DFT results

r²SCAN+rVV10 gives a free-standing (011) slab of polar orthorhombic (Pca21) HfO2 with 8 cation layers (polar axis c, with 3 HCl taken up on each face per 37 Å² cell) (remark: not checked against measurements; includes the effect of the field from its faces' net charge; it may have no barrier to the lower form; only metastable) an excess stress per surface in the direction of the 5.22 Å cell edge (positive values tensile) of -2.05 N/m, a surface excess stress per side of the slab, at right angles to the 5.22 Å cell axis (negative if compressive) of -2.86 N/m and a magnitude of the shear component of the excess stress per face along the 5.22 Å axis of 0.36 N/m.